the reaction SiHCl3* → SiHCl2* + Cl* on Si-terminated hexagonal MoSi2(10-11) | harmonic transition-state theory on optB88-vdW//rev-vdW-DF2 (remark: the same calculation in rev-vdW-DF2 missed its lab check on barriers; the saddle is mainly another motion than the bond's breaking; further bonds break past the saddle) | log10 k_fwd (s⁻¹) at 200 °C: 7.7 | log10 k_fwd (s⁻¹) at 300 °C: 8.4 | log10 k_fwd (s⁻¹) at 400 °C: 8.9 | base-10 logarithm of the per-site reverse rate constant in s⁻¹ at 300 °C and unit coverages: 3.1 | log10 of the reaction probability per gas-surface collision at 300 °C: -3.3
amorphous SiO2 with one OH group per six Si atoms (Si36O75H6 model), one HF molecule, at the transition state in the bottleneck of one simulation cell, within a ring of 11 Si and 11 O, centered 1.67 Å from the nearest atom of the unperturbed glass, shortest contact H···O 1.47 Å | r2SCAN+rVV10 (remark: the glass is a bond-switching model) | maximum guest harmonic frequency in the frozen-host approximation: 2680 cm-1 | ω_harm of the guest (2nd highest mode, fixed host): 1110 cm-1 | 3rd highest harmonic frequency of the guest (host atoms fixed): 940 cm-1 | ω_harm of the guest (4th highest mode, fixed host): 360 cm-1 | ω_harm of the guest (5th highest mode, fixed host): 270 cm-1
bare Ru(0001) surface, reaction HfCp(NMe2)3 → C11H22HfN3* + H* (by C-H scission; HfCp(NMe2)3 = (cyclopentadienyl)tris(dimethylamido)hafnium) at a full inhibitor layer of bis(dimethylamino)dimethylsilane (bound by SiMe2(NMe2)2 → SiC6H17N2* + ½ H2; 1.9 per nm²), 1.57 nm² supercell | r2SCAN+rVV10 (remark: an unconfirmed saddle; the inhibitors move aside, over an unknown barrier) | reacting C-H distance at the transition state: 1.65 Å | reacting H-Ru distance at the transition state: 2.65 Å | reacting C-Ru distance at the transition state: 2.40 Å
monoclinic ZrO2 (P21/c), N on O's site next to Si on Zr's site, charge -1, on the O site with 4 Zr at 2.15 to 2.27 Å, atom: Zr with 6 O at 2.09 to 2.24 Å and 1 N at 2.28 Å, 2.3 Å from the defect | HSE06 ΔSCF on r2SCAN geometries (remark: such values missed their lab check, which had only other elements) | Zr 3d binding energy shift with respect to the pristine bulk: -0.46 eV
the aqueous cleavage of the Si-Si bond of Si(OH)3-SiH3 (a cluster model of silicon) by HF with HCl, 3 further explicit waters, etchant at 1 mol/L, its parts already together, associative path | PBE0-D3(BJ)/SMD//B3LYP-D4 (remark: this method missed its lab check) | Δ‡G at 25 °C (greatest increase from the reactants or any preceding local minimum): 95.7 kJ/mol | common logarithm of the transition-state theory (TST) rate per bond per second with 1 molar pre-associated etchant at 25 °C: -4.0
H3PO4-facilitated reaction of water with Si(SiH3)(OH)2-SiH3 (a silicon cluster model) that breaks the Si–Si bond in aqueous solution, adduct-free direct pathway, 1 M etchant, 3 added explicit waters | B3LYP-D4/C-PCM (remark: this method missed its lab check) | Gibbs free energy increase at 25 °C between the two points that define the ωB97M-V barrier: 100.5 kJ/mol
the reaction SiCH3* + H* → CH4* + Si* on Si-terminated NiSi2(111) | RPBE//rev-vdW-DF2 | E_a relative to separately adsorbed reactants: 1.92 eV
intermediate (IM) on the aqueous-phase pathway for Sn–O bond breaking by HF in the Sn(OH)3-OSn(OH)3 cluster model of SnO2, 2 further explicit waters, etchant at 1 mol/L, a path on which the metal first binds the new group; at this point: with the bond whole and a new group other than water on the metal | B3LYP-D4/C-PCM | interatomic distance r(Sn-O) for the bond to the departing group: 2.108 Å | length of the new Sn-F bond: 2.005 Å | bond angle between the newly attached and departing groups: 88 deg
amorphous In-Ga-Zn oxide (In:Ga:Zn = 2:1:1), O atom (bonded to 2 In, 1 Ga and 1 Zn at 1.85 to 2.41 Å), defect-free, quenched sample 3 | LAK on r2SCAN geometries (remark: such values missed their lab check; a learned potential made the glass) | NQCC C_Q for ¹⁷O: -2.82 MHz
cuprite Cu2O, Mn substitutional on Cu (MnCu) | r2SCAN with HSE06 band edges (remark: spin-orbit coupling matters here, and is left out; less sure for a partly filled d or f shell; this method missed its lab check) | ε(+/0) − E_v: 1.41 eV | E_c − ε(+/0): 0.62 eV
the gas-phase reaction CoCp(CO)2 + HF → CoF(CO)2 + CpH | transition-state theory on ωB97M(2)//PBE0-D3(BJ) (remark: not checked against measurements; the saddle lies below the separated products; far from the other functionals; a ground state's spin is unsure; the products need a change of spin; the barrier from the reactants' complex may be much higher) | log10(k′/s⁻¹), with k′ the pseudo-first-order rate constant at 100 Pa co-reactant and 200 °C: -23.6 | log10(k′/s⁻¹), with k′ the pseudo-first-order rate constant at 100 Pa co-reactant and 300 °C: -17.8 | log10(k′/s⁻¹), with k′ the pseudo-first-order rate constant at 100 Pa co-reactant and 400 °C: -13.7
methylated amorphous SiO2 (a model of SiOCH), with 2.8 Si-CH3 and 1.4 OH per nm², reaction O-H* + Ru(cymene)(chd) → O-Ru(cymene)(chd·H)* (Ru(cymene)(chd) = (1,3-cyclohexadiene)(p-cymene)ruthenium) at a full inhibitor layer of (dimethylamino)trimethylsilane (bound by SiMe3(NMe2) + H* → SiC3H9* + C2H7N; 0.7 per nm²), 1.45 nm² cell, gas at 10 Pa | transition-state theory on ωB97M-V//r2SCAN+rVV10 (remark: not checked against measurements; from a constrained structure, not a true saddle; one patch of a glass that a learned potential made; the product can fall back, so it assumes a further step that takes 1 s; the slab may have a lower form; with estimated vibrations) | base-10 logarithm of the per-site net rate in s⁻¹ at 150 °C, assuming no competing reactions: -14.0 | base-10 logarithm of the per-site net rate in s⁻¹ at 250 °C, assuming no competing reactions: -12.2 | base-10 logarithm of the per-site net rate in s⁻¹ at 350 °C, assuming no competing reactions: -12.5
a-Al2O3 with an OH site density of 7.2 sites/nm², H2 adsorbed on a full inhibitor layer of chlorotrimethylsilane (bound by SiMe3Cl + H* → SiC3H9* + HCl; 2.7 per nm²), 1.11 nm² supercell | optB88-vdW//r2SCAN+rVV10 (remark: r2SCAN+rVV10 missed its lab check on layers' densities and losses; one patch of a glass that a learned potential made; the slab has a lower form) | molecular ΔE_ads (negative for binding): -0.10 eV
amorphous oxide of In and Zn in the atomic ratio 1:3, O atom (neighbours Zn at 1.98 Å (which has 4 O), Zn at 1.99 Å (4 O), Zn at 2.06 Å (3 O), In at 2.10 Å (5 O); 2.74 Å from the defect) at an O vacancy (charge 0; the missing O was bonded to 2 In and 2 Zn; nearest metals Zn at 1.6 Å, Zn at 1.8 Å, In at 1.9 Å, In at 2.8 Å and Zn at 2.9 Å), convolved with a 1 eV broadening function, energies calibrated on the observed peak of ZnO | LAK with a full core hole on r2SCAN geometries (remark: not checked against measurements; a learned potential made the glass) | O K-edge absorption cross section at the 1st of 3 peaks: 0.83 Mb | O K-edge XANES peak height (absolute cross section, 2nd of 3 peaks): 0.76 Mb | O K-edge absorption cross section at the 3rd of 3 peaks: 0.34 Mb
a-In-Ga-Zn-O (In:Ga:Zn = 2:2:1) containing an Cl_i defect, at a site where it relaxes in charge state -1 to a chloride ion with one Cl–Ga bond of 2.30 Å and two Cl–In bonds of 2.64 and 2.80 Å, Fermi level at the CBM, relative to ½Cl2 | HSE06 (relaxed in HSE06) (remark: a learned potential made the glass; not checked against measurements; one site in one model) | E_f (q = -1): -0.88 eV
the gas-phase ion-pair formation e⁻ + Rh(MeCp)(C4H6) → Rh(MeCp)⁻ + 1,3-C4H6⁺ + e⁻, ligand: butadiene | B2GP-PLYP-D3(BJ)//ωB97X-D3(BJ) (remark: not checked against measurements; the double hybrid and the other functionals disagree) | thermodynamic threshold (T = 0 K): 12.03 eV
elementary step *RhCl → *Rh + *Cl on Rh(111) | RPBE//rev-vdW-DF2 (remark: this method puts whole depositions too far uphill) | reaction energy with each species adsorbed separately: 0.07 eV
beta-Ga2O3, P substitutional on O (PO), most favourable atomic arrangement for each defect charge | r2SCAN (remark: not checked against measurements) | relaxation volume at charge +1, Fermi level at the top of the valence band: 15.6 Å3 | defect relaxation volume in charge state +1 at E_F = E_CBM: 22.8 Å3 | gradient of formation energy against tensile biaxial strain, (001) plane, charge +1, p-type limit (E_F at VBM): -384 meV/% | dE_f/dε (uniaxial stress ∥ [100], tensile ε > 0, q = +1, E_F = E_VBM): -123 meV/%
H/O/TiN(111) with a full O layer on the next-layer N sites and an H:O ratio of 1:3, H sitting on O, reaction O-H* + MoOF4 → O-MoF4(OH)*, 0.93 nm² periodic slab, gas held at 10 Pa | transition-state theory on optB88-vdW//r2SCAN+rVV10 (remark: r2SCAN+rVV10 missed its lab check on sticking probabilities; crowded by its periodic images; the adsorbed molecule is an ion; the product can fall back, so it assumes a further step that takes 1 s) | base-10 logarithm of the per-site net rate in s⁻¹ at 150 °C, assuming no competing reactions: -5.0 | base-10 logarithm of the per-site net rate in s⁻¹ at 250 °C, assuming no competing reactions: -4.2 | base-10 logarithm of the per-site net rate in s⁻¹ at 350 °C, assuming no competing reactions: -4.3 | base-10 logarithm of the per-site net rate in s⁻¹ at 450 °C, assuming no competing reactions: -5.5
cubic Ta (Im-3m), freestanding 0.5-nm-thick (100)-oriented thin film, 3 monolayers | RPBE on rescaled r2SCAN geometries | DOS at E_F: 0.874 states/(eV atom)
orthorhombic Nb3B3C (Cmcm), r2SCAN-relaxed structure, c < a < b | HSE06 | product of bulk resistivity and electron mean free path for current along a, with constant mean free path: 12.4 ×10⁻¹⁶ Ω m² | ρ₀λ product along b (constant mean free path approximation): 39.3 ×10⁻¹⁶ Ω m² | ρλ along the c axis at constant λ: 13.6 ×10⁻¹⁶ Ω m² | product of bulk resistivity and electron mean free path ρ_0λ (constant λ, conductivity averaged over directions): 16.7 ×10⁻¹⁶ Ω m²
β-Si3N4, Pt substitutional on Si (PtSi) | r2SCAN (remark: this charge state isn't settled) | closest platinum–nitrogen distance, charge state 0: 1.89 Å | platinum displacement from the lattice site in the 0 charge state: 0.42 Å | closest platinum–nitrogen distance, charge state -1: 1.98 Å | platinum displacement from the lattice site in the -1 charge state: 0.41 Å | closest platinum–nitrogen distance, charge state -2: 2.00 Å | platinum displacement from the lattice site in the -2 charge state: 0.41 Å
amorphous oxide of In and Ga in the atomic ratio 1:1, In atom (neighbours O at 2.04, 2.05, 2.11 and 2.14 Å; nearest metal Ga at 3.35 Å; 4.82 Å from the defect) at an O vacancy (charge +1; the missing O was bonded to 3 Ga; nearest metals Ga at 1.9 Å, Ga at 2.1 Å, Ga at 2.3 Å, Ga at 3.3 Å and In at 3.4 Å) | r2SCAN (remark: not checked against measurements; a learned potential made the glass; the structure isn't a minimum in HSE06; it may ionize in a larger cell; this method's Ga and In couplings were 30 to 70% too small in two measured radicals; the isotropic part lacks core polarization; this form is never the stable one in HSE06) | A_iso(¹¹⁵In): 145 MHz | principal hyperfine parameter A_ii of ¹¹⁵In (smallest in magnitude): 142 MHz | middle eigenvalue of the In-115 hyperfine matrix (ordered by magnitude): 143 MHz | ¹¹⁵In A-tensor principal value (largest by absolute value): 151 MHz
HfO2:La (Pca2₁, 12.5% cation-site substitution, 3.12% of O sites vacant for charge balance), fully relaxed, single Hf28La4O62 SQS | PBEsol (remark: not checked against measurements) | direction-averaged optical permittivity: 5.06
polar orthorhombic (Pca21) HfO2 with Ca on 3.12% of the cation sites and compensating vacancies on 1.56% of the O sites, stress-free, one quasi-random Hf31CaO63 cell | r2SCAN | ε_r^S (static, mean): 21.5 | low-frequency dielectric constant along [100], the long axis, at constant strain: 19.2 | low-frequency dielectric constant along [010], clamped cell: 23.0 | static dielectric constant along the polar c axis at fixed strain: 22.5
pristine Co(0001), ordered monolayer of the phosphonic acid C8H19O3P (R-PO(OH)2 → RPO3H* + ½ H2, R = octyl), 4.76 × 10¹⁴ molecules/cm², 1 per cell | rev-vdW-DF2 (remark: not checked against measurements; uncertain by about 0.2 μB) | m_spin(coated FM slab) − m_spin(uncoated FM slab): 0.0 μB per molecule
second transition state in the aqueous cleavage of the Si-Si bond of Si(SiH3)F2-SiH3 (a cluster model of silicon) by two HF, 3 further explicit waters, etchant at 1 mol/L, its parts already together, associative path; at this point: Si-Si breaks and 3 H transfers | ωB97M-V/SMD//B3LYP-D4 | Wiberg bond index (WBI) for the Si-Si bond to the departing group: 0.11 | IAO partial charge of the central Si: 1.63 e | IAO partial charge of the leaving silicon atom: -0.21 e
shorted capacitor of monoclinic (P21/c) Hf0.5Zr0.5O2 (001) between Ti-ended TiN(111) electrodes, 8 cation planes thick, ordered alloy, clamped to the polar phase's lattice, twofold axis a along the polar phase's long axis, rock-salt TiN strained to fit the film, abrupt single-domain model | LDA on r2SCAN+rVV10 geometries (remark: the same calculation in HSE06 missed its lab check) | mean of the top- and bottom-electrode barrier heights for electrons: 0.35 eV | mean Schottky barrier for holes at the two interfaces: 3.40 eV
gas-phase reaction BaCp2 + H2O → BaCp(OH) + CpH | ωB97M(2)//PBE0-D3(BJ) (remark: not checked against measurements; the saddle lies below the separated products; the barrier from the reactants' complex may be much higher) | enthalpy of activation, ΔH‡, at T = 298 K for a single step, with separated reactants as the zero of enthalpy: 26.5 kJ/mol
gas-phase dissociative electron attachment e⁻ + GaMe2(NH2) → GaMe2⁻ + NH2 | B2GP-PLYP-D3(BJ)//ωB97X-D3(BJ) (remark: not checked against measurements) | thermodynamic threshold (T = 0 K): 3.05 eV
inward diffusion of H at the Ni/Si-terminated NiSi(111) surface, axes b < a < c, 1.3 H atoms/nm², from its most stable site on the surface to that up to 2.15 Å deep, no tunneling | rev-vdW-DF2 + harmonic transition-state theory (remark: not checked against measurements; a lower route may have been missed) | rate constant at 200 °C expressed as log₁₀(k/s⁻¹): -0.6 | rate constant at 300 °C expressed as log₁₀(k/s⁻¹): 1.9 | rate constant at 400 °C expressed as log₁₀(k/s⁻¹): 3.6
the aqueous cleavage of the Ge-Ge bond of GeH2(GeH3)-GeH3 (a cluster model of germanium) by NH2O⁻, 3 further explicit waters, etchant at 1 mol/L, direct path with no adduct | ωB97M-V/C-PCM//B3LYP-D4 (remark: this method missed its lab check; the change with temperature is unreliable; ωB97M-V's barriers for Ge and SiGe are far above those from measured etch rates) | log10 of the per-bond transition state theory rate in s⁻¹ at 80 °C in 1 M etchant: -5.3